{"compound": "NbOCl2Br", "space_group": "No. 12", "system": "at 4 GPa", "method": "r²SCAN+D3(BJ)", "cell volume per atom [Å³/atom]": 20.8}